DFT-r2SCAN gives polar orthorhombic (Pca21) Hf0.25Zr0.75O2 with Ce on 6.25% of the cation sites (stress-free, one quasi-random Zr23Hf7Ce2O64 cell, uniform polarization reversal through the tetragonal structure) (remark: the same calculation in r2SCAN+rVV10 missed its lab check; real films switch at far lower fields) an intrinsic switching field from the maximum slope of the energy path, forward of 10.2 MV/cm and an intrinsic E<sub>c</sub> from the steepest slope of the path (backward) of 9.9 MV/cm. DFT-r2SCAN gives polar o-Hf<sub>0.5</sub>Zr<sub>0.5</sub>O<sub>2</sub> with 3.12% of the cations replaced by Be and 1.56% of the O sites left vacant as compensation ((001) film at +2% biaxial strain, one quasi-random Zr16Hf15BeO63 cell) (remark: not checked against measurements) a unit-cell edge length a of 5.366 Å, a unit-cell dimension along the b axis of 5.150 Å and a lattice parameter c of 5.041 Å. DFT (LDA) predicts that rutile TiO<sub>2</sub> with 2 Ti replaced by Al and 1 oxygen vacancy in a supercell of 8 formula units (lowest arrangement found, (110) film at +1% biaxial strain, space group Cm, the ideal rutile cell's axes a ≤ b, single domain at 0 K and fixed strain) (remark: the same calculation in r2SCAN+rVV10 missed its lab check; the cell is polar, so this may be a frozen ferroelectric's response; undoped rutile TiO2 comes out much too soft) has a mean static relative permittivity of 64.1, a static dielectric constant perpendicular to the film of 41.2, a static dielectric constant ε<sub>0</sub> in the a direction of 38.1, a static permittivity ε<sub>b</sub> of 38.1 and a static dielectric tensor component ε<sub>cc</sub> of 116. rev-vdW-DF2 gives CH<sub>3</sub>* → CH<sub>2</sub>* + H* on the Ni/Si-terminated NiSi(010) surface (lattice parameters b < a < c) a C-H separation at the saddle point for the dissociating bond of 1.67 Å, an abs(ν<sub>imag</sub>) at the TS, rigid slab of 908 cm^-1, a net Bader charge of the adsorbate at the transition state of -0.84 e and a ZPE difference between transition state and initial state of -0.15 eV. r2SCAN+rVV10 gives a surface O atom (bonded to Si, and to Si of the adsorbate; 0.1 Å above the adsorbate-free surface's top heavy atom) beside the adsorbed product of the step O-SiH(NMe2)2* → O-SiH(NMeCH2)* + HNMe2 (earlier: SiH(NMe2)3 binds at O-H and loses NMe2 as HNMe2) on hydroxylated α-cristobalite SiO<sub>2</sub>(101) (single silanols, 4.9 OH/nm²) (coverage 0.61 per nm²) (remark: the product may have lower forms) an O-Si bond distance of 1.61 Å and an O(surface)-Si(adsorbate) bond distance of 1.60 Å. DFT-HSE06 predicts that a B<sub>C</sub> center in cubic diamond (C) (remark: not checked against measurements) has a most positive stable charge of 0.00 e and a lowest stable defect charge state of -1 e. rev-vdW-DF2 predicts that CH<sub>3</sub>F* on the Si-terminated RhSi(011) surface (MnP structure type, axes b < a < c) has a ZPE change on adsorption of 0.02 eV, a net atoms-in-molecules (AIM) charge of the adsorbate of -0.03 e, a work function shift on adsorption at 1 adsorbate per 1.58 nm² of -0.35 eV and a wavenumber of the stiffest harmonic adsorbate mode of 3072 cm^-1. r2SCAN with semicore states gives an O atom (bonded to 3 In and 1 Zn at 1.95 to 2.24 Å) in amorphous In-Ga-Zn oxide (In:Ga:Zn = 2:2:1) (defect-free, quenched sample 3) (remark: such values missed their lab check; a learned potential made the glass) a ¹⁷O quadrupole coupling C_Q (eQV_zz/h) of -1.90 MHz.